Simulation summary

Task: estimate the r2SCAN result for Cu2Pa3Si4 in C2/m.
Answer: Cu–Si nearest-neighbor distance 2.27 angstrom, Pa–Cu nearest-neighbor distance 3.03 angstrom and Pa–Si nearest-neighbor distance 3.04 angstrom